Computed values

We ran B2GP-PLYP-D3(BJ)//ωB97X-D3(BJ) on the gas-phase dissociative electron attachment e⁻ + Sn(SiMe3)Cl3 → Sn(SiMe3)Cl2⁻ + Cl (remark: not checked against measurements) and found that its thermochemical threshold energy at 0 K is 0.89 eV.
We ran CCSD(T)//ωB97X-D3(BJ) on the gas-phase dissociative ionization e⁻ + SiFClBr2 → SiFBr2⁺ + Cl + 2 e⁻ (remark: not checked against measurements) and found that its thermochemical threshold energy at 0 K is 12.58 eV.
When the gas-phase ion-pair formation e⁻ + AsHMe2 → AsMe2⁺ + H⁻ + e⁻ is calculated with ωB97M-V//ωB97X-D3(BJ) (remark: not checked against measurements), the thermochemical threshold energy at 0 K is 10.03 eV.
When the dissociative attachment of a free electron to InHFCl (gas phase, products InFCl⁻ and H) is calculated with CCSD(T)//ωB97X-D3(BJ) (remark: not checked against measurements), the thermochemical threshold energy at 0 K is -0.39 eV.
We ran PBE0-D3(BJ)//ωB97X-D3(BJ) on the gas-phase dissociative ionization e⁻ + Pd(allyl)(OH) → Pd(OH)⁺ + allyl + 2 e⁻ (remark: not checked against measurements) and found that its thermochemical threshold energy at 0 K is 11.52 eV.
When the gas-phase dissociative electron attachment e⁻ + CH2=C=O → CH2C + O⁻ (parent molecule: ketene) is calculated with PBE0-D3(BJ)//ωB97X-D3(BJ) (remark: not checked against measurements), the thermochemical threshold energy at 0 K is 6.13 eV.
When the gas-phase dissociative electron attachment e⁻ + Cu(acac)(OH2) → Cu(acac)⁻ + H2O (acac: acetylacetonato) is calculated with B2GP-PLYP-D3(BJ)//ωB97X-D3(BJ) (remark: not checked against measurements), the thermochemical threshold energy at 0 K is 0.42 eV.
We ran ωB97M-V//ωB97X-D3(BJ) on the PH2 + Cl⁺ + 2e⁻ channel in the electron ionization of gas-phase PH2Cl (remark: not checked against measurements) and found that its thermochemical threshold energy at 0 K is 16.37 eV.
When the gas-phase dissociative electron attachment e⁻ + Ru(EtCp)Et → RuEt⁻ + EtCp is calculated with ωB97M-V//ωB97X-D3(BJ) (remark: not checked against measurements; spin-contaminated), the thermochemical threshold energy at 0 K is 3.57 eV.
When the gas-phase dissociative ionization e⁻ + SnCl3(NHtBu) → SnCl2(NHtBu) + Cl⁺ + 2 e⁻ is calculated with B2GP-PLYP-D3(BJ)//ωB97X-D3(BJ) (remark: not checked against measurements), the thermochemical threshold energy at 0 K is 16.39 eV.
We ran PBE0-D3(BJ)//ωB97X-D3(BJ) on the gas-phase dissociative electron attachment e⁻ + MoCp2 → MoCp + Cp⁻ (remark: not checked against measurements) and found that its thermochemical threshold energy at 0 K is 3.58 eV.
When the gas-phase dissociative electron attachment e⁻ + nOctSH → CH3CH2CH2CH2CH2CH2CH2CH2⁻ + SH (parent molecule: 1-octanethiol) is calculated with PBE0-D3(BJ)//ωB97X-D3(BJ) (remark: not checked against measurements), the thermochemical threshold energy at 0 K is 3.22 eV.